Computed values

According to MACE-MPA-0 (machine-learned potential), GeSb<sub>2</sub>Se<sub>4</sub> (space group I-4m2, #119) (remark: without LO-TO splitting) has an ω<sub>max</sub>(Γ) of 142 cm-1.